InGaZnO4 (amorphous), In atom (bonded to 5 O; 3.52 Å from the defect) at an O vacancy holding one H (charge +1; as H on metal; the missing O was bonded to 2 In and 1 Ga; nearest metals Ga at 1.9 Å, In at 2.1 Å, In at 2.7 Å, In at 3.5 Å and In at 3.6 Å) by HSE06 on r²SCAN geometries (remark: such values missed their lab check, which had only other elements; a learned potential made the glass) -> quadrupole coupling C_Q of ¹¹⁵In 147 MHz
amorphous mixed oxide of indium, gallium and zinc in the atomic proportions 3:2:1, In atom (bonded to 5 O; 3.96 Å from the defect) at an O vacancy (charge 0; the missing O was bonded to 3 In and 1 Ga; nearest metals Ga at 1.4 Å, In at 1.8 Å, In at 2.3 Å, In at 2.9 Å and Ga at 3.7 Å) by DFT (r2SCAN) (remark: such values missed their lab check, which had only other elements; a learned potential made the glass; the structure isn't a minimum in HSE06) -> quadrupole coupling C_Q of ¹¹⁵In 219 MHz, field-gradient asymmetry η 0.61
amorphous mixed oxide of indium, gallium and zinc in the atomic proportions 5:1:3, In atom (bonded to 6 O at 2.08 to 2.47 Å), quenched sample no. 1, free of defects by r²SCAN with semicore states (remark: such values missed their lab check, which had only other elements; a learned potential made the glass) -> quadrupole coupling C_Q of ¹¹⁵In 235 MHz
amorphous mixed oxide of indium, gallium and zinc in the atomic proportions 3:1:1, In atom (bonded to 5 O; 3.15 Å from the defect) at an O vacancy (charge +2; the missing O was bonded to 3 In; nearest metals In at 2.6 Å, In at 2.6 Å, In at 2.7 Å, In at 3.1 Å and In at 3.5 Å) by HSE06 on r²SCAN geometries (remark: such values missed their lab check, which had only other elements; a learned potential made the glass) -> quadrupole coupling C_Q of ¹¹⁵In -117 MHz